Calculated properties

1. (11-20)-oriented Li2YO6I surface (R-3), 7.7 Å thin film: GGA-PBEsol electron affinity χ 5.6 eV
2. ordered Mg0.75Cd0.25Te (P-4m2), Bi_Te (next to 2 Cd and 2 Mg), 1-in-16 replacement: HSEsol theoretical occupied-unoccupied gap 0.000 eV
3. Hf2ZrNbN4 (Pmm2), Vac_N⁰ (site 4 of 4), periodic cell with 32 atoms: r²SCAN+SOC N(E) within ~0.4 eV of EF 0.346 states/eV per atom
4. Hf2Ta2V3C7 (R3m), N_C (site 5 of 7), 14.3% N substitution: HSE N(E) within ~0.4 eV of EF 0.268 states/eV per atom
5. Pt5GaBi (P4/mmm): GGA-PBEsol N(E) within ~0.4 eV of EF 0.432 states/eV per atom
6. SrGa2Al (Pnma), Si substituting for Al, 1 in 8: GGA-PBEsol ΔE_sub 0.3 eV
7. InGa4Al3Se8 (P3m1): DD-RSH-CAM theoretical largest Eg near the Fermi energy 2.162 eV, theoretical occupied-unoccupied gap 2.162 eV
8. Pd3Ni4 (R3m), (11-20) surface, 3.9 Å film: r²SCAN work function φ 4.5 eV
9. (100)-oriented Ga6Sn surface (P4/nbm), 8.6 Å thin film: HSE work function φ 4.1 eV
10. beta-cristobalite silica (I-42d): RS-DDH median energy of optical transitions 18.43 eV
11. (110)-oriented TiTaMoIr surface (F-43m), 8.9 Å thin film: r²SCAN surface energy γ 2.9 J m-2
12. Nb12Pd3In (Pmmm), Vac_Nb⁰ (site 1 of 5), 32-atom supercell, referenced to the pure elements: r²SCAN-L (remark: doubtful: it includes the strain energy of another functional's geometry) formation energy 2.3 eV
13. Y2Pd6P3 (P31m): GGA-PBEsol N(E) within ~0.4 eV of EF 0.418 states/eV per atom
14. Sr2Sn3O8 (C2/m), (110) surface, 5.6 Å film: HSE theoretical smallest direct gap 3.687 eV
15. BaNb4O6 (P4/mmm), Pb substituting for Nb (5-fold site), 25% Pb: PBEsol+DMFT largest persistent d-electron local moment in the paramagnet 0.073 Bohr magnetons, maximum short-time (τ = 0) d-shell moment 1.563 Bohr magnetons
16. TiGaF5 (C2/c), La substituting for Ti, 1 in 4: r²SCAN net μ_spin per cell 1 Bohr magnetons, maximum site-projected spin moment 0.480 Bohr magnetons